Computed values

## polar Pca2₁ phase of HfO2 with 3.12 cat.% Ca and compensating vacancies on 1.56% of O sites, (001) film at +1% biaxial strain, one quasi-random Hf31CaO63 cell, uniform polarization reversal through the tetragonal structure
HSE06 on r2SCAN+rVV10 geometries results
remark: not checked against measurements; the tetragonal structure is no minimum here, so the path may pass by others
ferroelectric switching barrier: 66.9 meV per formula unit